Simulation summary

Calculations on Au8Ag3In2 (space group Cmmm, No. 65) with r²SCAN yield a cell length a of 7.798 Å, a length of lattice vector b of 17.06 Å and a lattice constant c of 3.921 Å.

When HfB (cubic, Fm-3m) is measured, the density is 12.8 g/cm³ (theoretical density). With r²SCAN, we obtain for HfB (space group Cmcm, No. 63) a cell length a of 3.507 Å, a length of lattice vector b of 9.136 Å, a lattice constant c of 3.222 Å, a calculated density of 12.18 g/cm3, a mean nearest-neighbour distance of 2.209 Å and a minimum nearest-neighbour distance of 1.910 Å.

Calculations on CdZn2SeTe2 (space group C222, No. 21) with r²SCAN yield a cell length a of 4.245 Å, a length of lattice vector b of 7.432 Å and a lattice constant c of 9.817 Å.

Calculations on the S_Se defect (next to 3 Cu and 1 Ge) in orthorhombic Cu2GeSe3 (space group Imm2, No. 44) (1 in 15) with r²SCAN yield a cell length a of 3.966 Å, a length of lattice vector b of 11.68 Å, a lattice constant c of 5.528 Å, a mean distance between the dopant and its 4 nearest neighbours of 2.260 Å and an atomic volume change ΔΩ/Ω_0 of -1.067 %.

With r2SCAN+rVV10, we obtain for the Pd_Hf defect in CdI2-type HfTe2 (1 in 9) a cell length a of 3.958 Å, a lattice constant c of 6.759 Å, a mean distance between the dopant and its 6 nearest neighbours of 2.762 Å and an atomic volume change ΔΩ/Ω_0 of -0.848 %.

With PBEsol, we obtain for the Au_Co defect (site 1 of 2) in MgCo6Zn6 (space group C2/m, No. 12) (1 in 12) a cell length a of 9.634 Å, a length of lattice vector b of 8.448 Å, a lattice constant c of 4.836 Å, a mean distance between the dopant and its 10 nearest neighbours of 2.609 Å and an atomic volume change ΔΩ/Ω_0 of 2.572 %.

With r2SCAN+D3(BJ), we obtain for Ti2PS2 (space group R-3m, No. 166) a cell length a of 3.436 Å and a lattice constant c of 25.66 Å.

Calculations on Ti9InPd17 (space group I4mm) with r²SCAN yield a cell length a of 9.808 Å and a lattice constant c of 8.663 Å.

Calculations on the Pb_Zr defect (site 2 of 2) in SrHfZr2N4 (space group R3m, No. 160) (1 in 8) with r²SCAN yield a cell length a of 3.324 Å, a lattice constant c of 33.76 Å, a mean distance between the dopant and its 6 nearest neighbours of 2.502 Å and an atomic volume change ΔΩ/Ω_0 of 2.822 %.

Calculations on LiVF4 (space group Cmmm, No. 65) with PBEsol yield a cell length a of 6.384 Å, a length of lattice vector b of 6.646 Å and a lattice constant c of 3.059 Å.

With r²SCAN, we obtain for the Cu_Si defect in FeSi-type RuSi (1 in 16) a cell length a of 4.702 Å, a mean distance between the dopant and its 13 nearest neighbours of 2.695 Å and an atomic volume change ΔΩ/Ω_0 of -0.241 %.

Calculations on HfZrTiTe6 (space group Cm, No. 8) with r2SCAN+D3(BJ) yield a cell length a of 20.33 Å, a length of lattice vector b of 3.908 Å, a lattice constant c of 6.661 Å, a calculated density of 6.796 g/cm3, a mean nearest-neighbour distance of 2.826 Å and a lattice angle β of the conventional cell of 90.14 degrees.